Simulation summary

Task: estimate the DFT (PBEsol) result for La2Pd4P3(1 0 0) in I-4m2, No. 119 (8.3 Å thick film).
Answer: γ_surf 1.47 J m-2

Task: estimate the PET-MAD-S 1.6 (machine-learned potential) result for BeHfSi(11-20) in P6_3/mmc, No. 194 (7.4 Å thick film).
Answer: γ_surf 2.33 J m-2

Q: What does DFT (r2SCAN) give for the (010) surface of Sc4HfN5 in Immm (8.9 Å film)?
A: The γ_surf is 1.47 J m-2.

Task: estimate the PET-MAD-S 1.6 (machine-learned potential) result for NbAuAl(1 0 0) in I4mm, No. 107 (8.9 Å thick film).
Answer: γ_surf 1.89 J m-2

Q: What does r²SCAN+SOC give for NbV4W5(1 1 0) in P4/mmm, No. 123 (4.4 Å thick film) (remark: doubtful: it includes the strain energy of another functional's geometry)?
A: The γ_surf is 3.10 J m-2.

Q: What does HSE12s give for Sc2ZrN3(10-10) in P-3m1, No. 164 (13.8 Å thick film) (remark: doubtful: it includes the strain energy of another functional's geometry)?
A: The γ_surf is 2.84 J m-2.

Q: What does WC give for Ag3Cd2BiO6(0 1 0) in C2/m, No. 12 (15.2 Å thick film)?
A: The γ_surf is 0.62 J m-2.

Q: What does DFT (r2SCAN) give for the (110) surface of Mg5Pd4Sn in P4/mmm (8.8 Å film)?
A: The γ_surf is 1.05 J m-2.

Q: What does DFT (PBEsol) give for CuGa2Te4(1 0 1) in I-42m, No. 121 (5.2 Å thick film)?
A: The γ_surf is 0.45 J m-2.

Task: estimate the hybrid DFT (HSE06) result for WRuCu2Al6(0 1 0) in Amm2, No. 38 (8.5 Å thick film) (remark: doubtful: it includes the strain energy of another functional's geometry).
Answer: γ_surf 1.44 J m-2

Task: estimate the hybrid DFT (HSE06) result for Fe2Co5Ge(1 0 0) in Pbam, No. 55 (12.2 Å thick film) (remark: doubtful: it includes the strain energy of another functional's geometry).
Answer: γ_surf 1.87 J m-2

Q: What does DFT (PBEsol) give for InAlAsSb(11-20) in P3m1, No. 156 (10.8 Å thick film)?
A: The γ_surf is 0.43 J m-2.